Calculated properties

At the r2SCAN+rVV10 level, Cs₂RbLaCl₆ in C2/m shows a VBM-referenced center of mass of the occupied La 4f partial DOS of -0.39 eV, a Cl 3p electron count per atom (filled states) of 5.6 and a VBM-referenced center of mass of the occupied Cl 3p partial DOS of -0.63 eV. At the r2SCAN+rVV10 level, BaLa2MnSe5 in I4/mcm shows a Néel temperature of 62 K, a MFA critical temperature Tc of 89 K, a θCW of -89 K, an energy span of the magnon dispersion of 9.2 meV, a largest spin-wave velocity of 7.2 km/s and a spin-wave velocity along the slowest direction of 4.0 km/s. According to r2SCAN, Sr₃MgCu₃ in Cmcm has an interband imaginary permittivity ε″ at 3 eV of 4.2 and an interband imaginary permittivity ε″ at 5 eV of 2.0. According to HSE06, Rb4SnBr6 in R-3c has a computed E_gap of 4.1 eV. According to r2SCAN+rVV10, Rb₃K₂InCl₆ in C2/m has an In 5p electron count per atom (filled states) of 0.8, a Cl 3p electron count per atom (filled states) of 5.7 and a VBM-referenced center of mass of the occupied Cl 3p partial DOS of -2.14 eV. At the HSE06 level, AgUBr5 in C2/c shows a computed E_gap of 3.0 eV. According to r2SCAN+rVV10, NbSeO₅ in P1 has a density-of-states mass of conduction electrons of 3.4 mₑ, an effective conduction band density of states (300 K) of 1.6e+20 per cm³, a gap to the next-higher conduction band of 0.27 eV, a mh* of 3.5 mₑ, a mdh* of 6.3 mₑ and an effective valence band density of states (300 K) of 4e+20 per cm³. According to r2SCAN, Sc₈C₃NSe₃ in R3̄m has a stiffness matrix element C11 of 236 GPa, a stiffness matrix element C12 of 65.2 GPa, a stiffness matrix element C13 of 59.3 GPa, a stiffness matrix element C33 of 207 GPa, a stiffness matrix element C44 of 83.4 GPa and a stiffness matrix element C14 of -13.2 GPa.